Simulation summary

1. orthorhombic MoOF3(100) [Imm2]: r2SCAN+rVV10 depth of the conduction band minimum below the vacuum level in semilocal DFT 5.94 eV, IE (semilocal DFT) 7.17 eV
2. 1T-PtS2 [P-3m1]: hybrid DFT (HSE06) calculated min. direct gap 1.61 eV, calculated SOC-corrected band gap 1.30 eV [measured: band gap 0.95 eV]
3. CsGdMo2O8 [Pccm], (010) surface: DFT (r2SCAN) ionization potential (IP) 5.3 eV
4. NaBa2InO4 [P4/mmm]: hybrid DFT (HSE06) calculated band gap E_g 1.5 eV
5. tetragonal ordered Mg0.5Hg0.5SnP2 [I-4]: r2SCAN+rVV10 bulk modulus K 67 GPa
6. monoclinic sodium thallium barium oxide (NaTlBaO3) [Cc]: hybrid DFT (HSE06) calculated band gap E_g 2.4 eV
7. cubic nickel iridium silicide (NiIrSi) [F-43m]: DFT (r2SCAN) total magnetic moment per atom 0.0 Bohr magnetons per atom
8. hexagonal Zr-Mn-Bi compound Zr6MnBi2 [P-62m]: DFT (r2SCAN) bulk modulus K 99 GPa
9. BaPb2Bi2 [R-3m]: r2SCAN+rVV10 total magnetic moment per atom 0.0 Bohr magnetons per atom
10. tetragonal ordered Hg0.75Zn0.25S(101) [I-42m]: r2SCAN+rVV10 surface formation energy 0.5 J/m²
11. orthorhombic barium thorium oxide (Ba2ThO4) [Pbam]: DFT (r2SCAN) average volume per atom 19 A^3/atom
12. Nb3Si [I-4], (100) surface: DFT (r2SCAN) surface formation energy 2.5 J/m²